First-principles data

Q: What does RPBE//rev-vdW-DF2 give for the reaction BC* → B* + C* on Ru/Si-terminated CsCl-type RuSi(110) (remark: not checked against measurements; the surface itself rearranges)?
A: The reaction energy (each species adsorbed separately) is 0.87 eV.

Q: What does PBEsol ΔSCF on r2SCAN+rVV10 geometries give for an O atom (bonded to H and O; donating an H bond to O) of intact adsorbed H2O2 on Mo(110), with half a layer of O in threefold hollows (2×1) (coverage 0.89 per nm²) (remark: at best metastable, as a reacted form is lower)?
A: The core-level O 1s binding energy (from the Fermi level, calibrated to one measured line) is 532.67 eV.

Task: estimate the LAK ΔSCF on r2SCAN geometries result for a Ga atom (neighbours O at 1.77, 1.85, 1.87 and 1.89 Å; nearest metal Zn at 2.78 Å; 3.78 Å from the defect) at interstitial H (charge +1; as a hydroxyl; nearest metals In at 2.4 Å, In at 2.6 Å, Ga at 2.6 Å, Ga at 2.6 Å and Zn at 2.7 Å) in amorphous multicomponent oxide with In, Ga and Zn cations in a mole ratio of 3:2:1 (remark: not checked against measurements; a learned potential made the glass; without the cell's charged background, about 0.2 eV higher per unit of positive charge).
Answer: core-level Ga 2p binding-energy shift (relative to its element's mean in the defect-free film) 0.32 eV

Q: What does r2SCAN+rVV10 + harmonic transition-state theory on rescaled rev-vdW-DF2 geometries and vibrations give for diffusion of subsurface F toward the Al/Sc-terminated Al₃Sc(111) surface (1.1 F atoms/nm², from the lowest-energy site at a depth of 2.15–4.3 Å to the lowest-energy site within 2.15 Å below the surface) (remark: not checked against measurements)?
A: The log10 of the rate constant in s⁻¹ (200 °C) is 11.5, the log10 of the rate constant in s⁻¹ (300 °C) is 11.7 and the log10 of the rate constant in s⁻¹ (400 °C) is 11.8.

Q: What does r2SCAN give for monoclinic HfO₂ (P2₁/c) (monoclinic baddeleyite phase, a < b < c, β = 100°, [010] tension, all other stress components relaxed)?
A: The transverse strain (perpendicular to the load and to [100], at 1% tensile strain) is -0.4 %, the transverse strain (perpendicular to the load and to [100], at 2.5% tensile strain) is -1.0 %, the transverse strain (perpendicular to the load and to [100], at 5% tensile strain) is -1.9 %, the transverse strain (perpendicular to the load and to [100], at 7.5% tensile strain) is -2.4 %, the transverse strain (perpendicular to the load and to [100], at 8.8% tensile strain) is -2.6 % and the transverse strain (perpendicular to the load and to [100], at 10% tensile strain) is -2.7 %.

Q: What does HSE06 give for substitutional O_N in the a-HfO₂-based stack between TaN(001) electrodes, O excess 4.8 nm⁻² (0.9 angstrom from the electrode's outer atomic plane at interface no. 1, bonding partners 1 Hf and 5 Ta, 8.0×10¹³ per square centimetre) (remark: one site in one model; not checked against measurements)?
A: The formation energy at the electrode's Fermi level (against O2 molecules and N2 molecules) is -1.58 eV.

Task: estimate the r2SCAN result for an O atom (bonded to 2 Ga and 1 Zn; 2.80 Å from the defect) at an O vacancy (charge +2; the missing O was bonded to 3 Ga and 1 Zn; nearest metals Ga at 2.1 Å, Ga at 2.3 Å, Ga at 2.8 Å, Zn at 2.9 Å and Ga at 3.1 Å) in amorphous gallium zinc oxide with an atomic Ga:Zn ratio of 5:1 (remark: not checked against measurements; a learned potential made the glass; includes a lasting rearrangement of the glass; without the cell's charged background, about 0.2 eV higher per unit of positive charge; with the core hole its sign may differ).
Answer: initial-state O 1s binding-energy shift (relative to its element's mean in the defect-free film) -0.04 eV and initial-state O 1s binding-energy shift (relative to the same atom without the defect) 0.36 eV

Q: What does RPBE//rev-vdW-DF2 give for Ir(CH2CHCH2)2(CH2CCH2) adsorbed on Ir(111) (remark: the same calculation in rev-vdW-DF2 missed its lab check)?
A: The formation energy (against Ir(s), CH4(g) and H2(g)) is 10.57 eV.